DFT results

monoclinic (P21/c) Hf0.5Zr0.5O2 with Ga on 12.5% of the cation sites and compensating vacancies on 3.12% of the O sites, stress-free, one quasi-random Hf14Zr14Ga4O62 cell by r2SCAN+rVV10 (remark: not checked against measurements) → E − E_Pca2_1 -36.7 meV per formula unit